DFT results

We ran RPBE-D3//r²SCAN+rVV10 on AlMe2(OiPr) adsorbed on α-cristobalite SiO2(101) with 4.9 Si-CH3 per nm² (undissociated, 0.61 molecules/nm²) (remark: not checked against measurements; counts from the monomer, though the vapour can be largely dimers) and found that its adsorption energy (negative if bound) is -0.52 eV. We ran ωB97M-V//r²SCAN+rVV10 on SiH2(NEt2)2 adsorbed on Si(110), with one H on each top Si atom (undissociated, 0.60 molecules/nm²) (remark: not checked against measurements) and found that its adsorption energy (negative if bound) is -0.70 eV. When SiH3Cl adsorbed on amorphous Al2O3 with 7.2 OH per nm² (coverage 0.90 per nm², intact) is calculated with r²SCAN+rVV10 (remark: not checked against measurements; one small patch, and a learned potential made the glass; the surface is metastable, as it has a lower form; a bond of the surface opens), the adsorption energy (negative if bound) is -1.06 eV. When octafluorocyclobutane adsorbed on hydroxylated monoclinic HfO2(-111), with 2.3 terminal OH and 2.3 bridging OH per nm² (undissociated, 0.76 molecules/nm²) is calculated with r²SCAN+rVV10 (remark: not checked against measurements), the adsorption energy (negative if bound) is -0.66 eV. When EtSH adsorbed on Ru(0001), with a quarter layer of O in hcp hollows (2×2) (undissociated, 0.99 molecules/nm²) is calculated with r²SCAN+rVV10 in VASP (remark: not checked against measurements), the adsorption energy (negative if bound) is -1.71 eV.